Calculated properties

1T-platinum disulfide
functional: r²SCAN+D3(BJ)
length of lattice vector a: 3.552 Å
c-axis length: 5.090 Å
ρ: 7.742 g/cm³
average nearest-neighbour interatomic distance: 2.387 Å
average bond length from S to its 3 closest atoms: 2.387 Å
experimental value: a = 3.537 Å (CdI2 type), density 7.66 g/cm³ (hexagonal, powder)

ScTiN2 (Pmmn), (010) surface, 6.6 Å film
functional: DFT (PBE)
theoretical electronic band gap: 0.00 eV

SnSiSTe3, sheet
functional: DFT (PBEsol)
DOS within ~0.4 eV of E_F: 0.377 states/eV per atom

Cd2HgTe3 (I-4m2), neutral Cd vacancy, 30-atom cell
functional: r2SCAN meta-GGA
average nearest-neighbor outward relaxation at the defect site: -0.241 Å
maximum displacement of a host atom from its unrelaxed position: 0.255 Å

BaO6Sc2Zr (Pmc21, no. 26)
functional: DFT (PBE)
theoretical electronic band gap: 3.32 eV

C3GeSi4 (P-43m, no. 215)
functional: r2SCAN meta-GGA
remark: doubtful
DOS within ~0.4 eV of E_F: 0.084 states/eV per atom

PtSn3Te8 (P-3m1, no. 164)
functional: DFT (PBE)
length of lattice vector a: 4.216 Å
c-axis length: 23.54 Å
ρ: 7.204 g/cm³
average nearest-neighbour interatomic distance: 2.961 Å
minimum distance between any two atoms: 2.756 Å

ordered Mg0.5Zn0.5O (P3m1, no. 156), (11-20) facet, 8.2 Å thick film
functional: PBEsol+D3
E_vac − E_VBM: 5.52 eV